With RPBE on r²SCAN geometries, we obtain for a recoiling Sb atom in GaSb (space group F-43m) (bonded to 4 Ga, 144-atom cell at 0 K, kicked about 3° off [111], 68° from pointing at a bonded neighbour, on a line that passes 2.3 Å from the Ga atom 4.5 Å ahead, one trajectory after a recoil of 11.9 eV) (remark: not checked against measurements) a potential energy over the perfect crystal's (at the trajectory's highest frame) of 8.58 eV.
Calculations on Ti–O bond cleavage in Ti(OH)3-OTi(OH)3 (a cluster model of TiO2) by H2SO4 in aqueous solution (3 additional explicit water molecules, 1 M preassociated etchant, incoming ligand binds to the metal first) with ωB97M-V/SMD//B3LYP-D4 (remark: this method missed its lab check; the metal has fewer neighbors than in many solids, so may react far more easily than its film; the metal may hold too few waters; ωB97M-V's barriers on metals are below measured ones; forms with a further bridge, which can be much lower, were left out) yield a Gibbs energy barrier at 25 °C (largest rise from the reactants or any minimum reached first) of 38.0 kJ/mol and a log10 of the Eyring rate per bond in s⁻¹ (25 °C, 1 mol/L of preassociated etchant) of 6.1.